Crystal; Space group; System; Theory; Hole mass (harmonic mean over directions) [m_e]
ordered Sn0.25Ge0.75Te; Cm; -1.5% biaxial strain in the (001) plane, other dimensions held; MS2; 0.161